Computed values

| formula | space group | theory | remark | result |
|---|---|---|---|---|
| tetragonal Cs2NiO2 | I4/mmm | r²SCAN+U+rVV10 | - | E_hull 0.0 meV/atom; ρ 4.65 g/cc |
| monoclinic Ca2ErRuO6 | P21/c | r²SCAN | - | mean Bader basin volume V_Bader of Ca 11.8 Å³; mean Bader basin volume V_Bader of Er 12.2 Å³; mean Bader basin volume V_Bader of Ru 9.7 Å³; mean Bader basin volume V_Bader of O 13.4 Å³ |
| orthorhombic BiMn2O2(AsO4) | Pnma | HSE06 | - | size of the largest magnetic moment inside any manganese atomic sphere 4.19 μB |
| tetragonal La2MgCu3Ge4 | P-4m2 | r²SCAN | - | formation energy per atom -0.58 eV per atom |
| Ca3Fe7Si6O24 | P1 | r²SCAN+U | - | net spin moment 0.12 μB/atom |
| orthorhombic Pt4SnSb3 | Pmm2 | r²SCAN | - | N_5d(E_F) of Pt in states/(eV·Pt atom) 0.27; N_5s(E_F) of Sn in states/(eV·Sn atom) 0.12; N_5p(E_F) of Sn in states/(eV·Sn atom) 0.26; N_5s(E_F) of Sb in states/(eV·Sb atom) 0.075; N_5p(E_F) of Sb in states/(eV·Sb atom) 0.36 |
| CaCu2Zn2 | I4/mmm | r²SCAN | - | elastic stiffness C11 95.8 GPa; elastic stiffness C12 51.2 GPa; elastic stiffness C13 69.8 GPa; elastic stiffness C33 98.6 GPa; elastic stiffness C44 32.0 GPa; elastic stiffness C66 20.3 GPa |
| orthorhombic CsCu2Br3 | Cmcm | r²SCAN+rVV10 | - | mean net atomic charge of Cs from Bader analysis 0.85 e; mean net atomic charge of Cu from Bader analysis 0.49 e; mean net atomic charge of Br from Bader analysis -0.61 e |
| trigonal Rb3LaSb2O8 | P-3m1 | r²SCAN | - | electron DOS effective mass 0.55 mₑ; electron effective density of states (Nc) at 300 K 1e+19 per cm³; energy separation to the next conduction band 1.27 eV; m_h 12 mₑ; hole density-of-states effective mass 13 mₑ; valence band effective density of states N_v at 300 K 1.1e+21 per cm³ |
| tetragonal Pt12GaSn3 | P4/mmm | r²SCAN | - | ħω_p (intraband, unscreened) 2.09 eV; minimum unscreened plasma energy over polarizations 1.42 eV; energy of the lowest plasmon mode 22.48 eV; solar absorptance α_s (opaque) 42 %; visible transmittance T_vis at a film thickness of 10 nm 10 %; spectral width of the indefinite-permittivity range 0.00 eV |
| orthorhombic Ba3Au4In4 | Immm | r²SCAN | - | CIE L* 78; a* value 0.00; b* coordinate in CIELAB colour space -2; chroma C* 2 |
| tetragonal NaCd2AlS4 | I-42m | r²SCAN | - | splitting of the top two valence bands 0.17 eV |
| hexagonal Ba2CuAuAs2 | P-6m2 | r²SCAN+rVV10 | - | formation energy per atom -0.98 eV per atom |
| monoclinic ordered Ca2In0.5Ga0.5 | C2/c | r²SCAN | - | N_3d(E_F) of Ca in states/(eV·Ca atom) 0.31; N_5s(E_F) of In in states/(eV·In atom) 0.008; N_5p(E_F) of In in states/(eV·In atom) 0.63; N_4s(E_F) of Ga in states/(eV·Ga atom) 0.040; N_4p(E_F) of Ga in states/(eV·Ga atom) 0.88 |
| orthorhombic La4GaNTe | Cmcm | r²SCAN+rVV10 | - | number of 5p electrons per tellurium atom in filled states 4.3; tellurium 5p band centre (filled states only, Fermi level at zero) -4.07 eV |
| CsRbMnCl4 | P21/m | r²SCAN+U+rVV10 | - | largest local spin moment inside an integration sphere 4.28 μB |
| tetragonal WPt12Sn3 | P4/mmm | r²SCAN | - | density of states at the Fermi level 0.39 per eV per atom |
| SrNiCu3 | Cmcm | r²SCAN | - | interband ε_2 at 0.5 eV 89; interband ε_2 at 0.75 eV 62; interband ε_2 at 1 eV 42; interband ε_2 at 1.25 eV 25; interband ε_2 at 1.5 eV 21; interband ε_2 at 2 eV 15 |
| SrAu4Sn | F-43m | r²SCAN | - | smallest gold–gold separation d_min 2.83 Å; shortest Au–Sn bond length 3.32 Å; shortest Sr–Au bond length 3.32 Å |
| Sc4IrCu2Al | R-3m | r²SCAN | - | DOS at the Fermi level (SOC included) 0.54 per eV per atom; cohesive energy E_c including the spin-orbit interaction 4.79 eV per atom |
| orthorhombic MgPdIr2O6 | Cmmm | r²SCAN | metallic, and in good metals electrons carry most of the heat | B/G ratio 3.36; longitudinal sound velocity 5.66 km s⁻¹; transverse speed of sound 2.61 km s⁻¹; v_m 2.94 km s⁻¹; T_Debye 392 K; minimum lattice contribution to the thermal conductivity 1.2 W/(m K) |
| rhombohedral Mg2Sc3TiS8 | R-3m | r²SCAN | - | in-plane (ab) electron effective mass 0.91 mₑ; conduction-band effective mass along c 0.61 mₑ |
| monoclinic AgCrP2O7 | P21/c | r²SCAN+U | - | silver electric field gradient (V_zz) -7.79 ×10²¹ V/m²; electric field gradient asymmetry η at the silver nucleus 0.33; chromium electric field gradient (V_zz) -0.75 ×10²¹ V/m²; electric field gradient asymmetry η at the chromium nucleus 0.35; modulus of the chromium nuclear quadrupole coupling e²Qq/h 2.70 MHz; highest Cr NQR frequency 1.38 MHz |
| monoclinic Dy4N2Te3 | P21/c | r²SCAN+rVV10 | 4f levels left out | calculated band gap 1.81 eV |